Computed values

Crystal, Functional, Remark, Result
amorphous Hf64Si36 oxide, r²SCAN+rVV10, a learned potential made the glass, phonon heat capacity C_v(500 K) in the harmonic approximation 0.408 J g⁻¹ K⁻¹; phonon heat capacity C_v(600 K) in the harmonic approximation 0.426 J g⁻¹ K⁻¹
glassy GeSeS (atomic ratio Ge:Se:S = 6:37:57), r²SCAN+rVV10, a learned potential made the glass, phonon heat capacity C_v(500 K) in the harmonic approximation 0.463 J g⁻¹ K⁻¹; phonon heat capacity C_v(600 K) in the harmonic approximation 0.468 J g⁻¹ K⁻¹
amorphous Hf79Zr21 oxynitride with 7% N, r²SCAN+rVV10, a learned potential made the glass, phonon heat capacity C_v(100 K) in the harmonic approximation 0.122 J g⁻¹ K⁻¹; phonon heat capacity C_v(150 K) in the harmonic approximation 0.182 J g⁻¹ K⁻¹; phonon heat capacity C_v(200 K) in the harmonic approximation 0.230 J g⁻¹ K⁻¹; phonon heat capacity C_v(250 K) in the harmonic approximation 0.265 J g⁻¹ K⁻¹; phonon heat capacity C_v(300 K) in the harmonic approximation 0.291 J g⁻¹ K⁻¹; phonon heat capacity C_v(400 K) in the harmonic approximation 0.324 J g⁻¹ K⁻¹
glassy Te₀.₆₆Si₀.₂₁Sb₀.₁₃, r²SCAN+rVV10, a learned potential made the glass, phonon heat capacity C_v(500 K) in the harmonic approximation 0.230 J g⁻¹ K⁻¹; phonon heat capacity C_v(600 K) in the harmonic approximation 0.232 J g⁻¹ K⁻¹
amorphous Zn54Ga29Al17 oxide, r²SCAN+rVV10, a learned potential made the glass, phonon heat capacity C_v(500 K) in the harmonic approximation 0.619 J g⁻¹ K⁻¹; phonon heat capacity C_v(600 K) in the harmonic approximation 0.640 J g⁻¹ K⁻¹
glassy GeSeS (atomic ratio Ge:Se:S = 48:32:20), r²SCAN+rVV10, a learned potential made the glass, phonon heat capacity C_v(100 K) in the harmonic approximation 0.243 J g⁻¹ K⁻¹; phonon heat capacity C_v(150 K) in the harmonic approximation 0.298 J g⁻¹ K⁻¹; phonon heat capacity C_v(200 K) in the harmonic approximation 0.326 J g⁻¹ K⁻¹; phonon heat capacity C_v(250 K) in the harmonic approximation 0.342 J g⁻¹ K⁻¹; phonon heat capacity C_v(300 K) in the harmonic approximation 0.351 J g⁻¹ K⁻¹; phonon heat capacity C_v(400 K) in the harmonic approximation 0.361 J g⁻¹ K⁻¹
amorphous Si32Ge29Se39, r²SCAN+rVV10, a learned potential made the glass, phonon heat capacity C_v(500 K) in the harmonic approximation 0.393 J g⁻¹ K⁻¹; phonon heat capacity C_v(600 K) in the harmonic approximation 0.398 J g⁻¹ K⁻¹
glassy Si₀.₇₅La₀.₁₁Ba₀.₀₈K₀.₀₆O₁.₇₇, r²SCAN+rVV10, a learned potential made the glass, phonon heat capacity C_v(500 K) in the harmonic approximation 0.715 J g⁻¹ K⁻¹; phonon heat capacity C_v(600 K) in the harmonic approximation 0.756 J g⁻¹ K⁻¹